Computed values

1. rearranged form of bare β-Ga2O3(010), then modified (O replaced by 2 Cl: 0.7 per nm²), recoil ejection of Cl from the surface, single trajectory, topmost Cl bonded to 2 Ga atoms of the slab and given 5.854 eV of kinetic energy along the outward normal, 1.37 nm² supercell, T = 0 K: r²SCAN molecular dynamics restoring force F acting on the recoiling Cl atom at 98.21 fs 0.36 eV/Å
2. Si0.5Ge0.5(100)-(2×1), with one H on each dimer atom, then modified (H replaced by Cl: 1.6 per nm²), recoil ejection of Cl from the surface, kick along the outward normal to the Cl atom, which has 1 Cl-Si bond to the surface and is outermost, 1.22 nm² cell at 0 K, one trajectory after a recoil of 4.993 eV: r²SCAN molecular dynamics restoring force F acting on the recoiling Cl atom at 10.19 fs 2.50 eV/Å, restoring force F acting on the recoiling Cl atom at 22.5 fs 2.24 eV/Å, restoring force F acting on the recoiling Cl atom at 35.7 fs 1.80 eV/Å, restoring force F acting on the recoiling Cl atom at 53.3 fs 1.12 eV/Å, restoring force F acting on the recoiling Cl atom at 77.5 fs 0.42 eV/Å
3. Cl/Al(111) at a coverage of 10.9 atoms/nm², recoil ejection of Cl from the surface, one trajectory with 6.867 eV imparted along the outward normal to the topmost atom, Cl, held to the surface by 1 Cl-Al bond, 0.83 nm² surface cell at 0 K: r²SCAN molecular dynamics restoring force F acting on the recoiling Cl atom at 8.89 fs 3.01 eV/Å, restoring force F acting on the recoiling Cl atom at 19.15 fs 2.74 eV/Å, restoring force F acting on the recoiling Cl atom at 29.11 fs 2.23 eV/Å, restoring force F acting on the recoiling Cl atom at 43.26 fs 1.39 eV/Å, restoring force F acting on the recoiling Cl atom at 60.02 fs 0.79 eV/Å, restoring force F acting on the recoiling Cl atom at 79.07 fs 0.42 eV/Å